DFT results

formula  space group  system  method  result
Ni8GeSi3  Pm  neutral Ni vacancy (site 6 of 8), 24-atom cell, from the pure elements  GGA-PBEsol  formation energy 0.95 eV
ZrTi2N3  P-3m1  (10-10) surface plane, slab thickness = 10.7 Å  GGA-PBEsol  electron work function 4.03 eV
ordered PtGe0.5Si0.5  P2_1/m  (010) surface plane, slab thickness = 7.4 Å  GGA-PBE  electron work function 4.71 eV
ordered W0.5Mo0.5Se2  Pmma  freestanding sheet, 1-layer  PBE+D3(BJ)  energy of cleavage 0.57 J m⁻²
BaSrTiO4  I4mm  (100) surface plane, slab thickness = 3.9 Å  GGA-PBE  E_vac − E_VBM 3.97 eV
Hf2S3Se  Cm  sheet, 2 layers  PBE+D3(BJ)  energy of cleavage 0.41 J m⁻²
erlichmanite (OsS2)  -  (001) surface plane, slab thickness = 8.4 Å  r²SCAN  ⟨dNN⟩ 2.240 Å; vertical distance between the film's topmost and bottommost nuclei 6.880 Å; minimum distance between any two atoms 2.214 Å
spinel Co3O4  -  neutral oxygen-site vacancy (V_O), simulation box of 28 atoms  GGA-PBEsol  calculated energy gap between occupied and unoccupied states 0.000 eV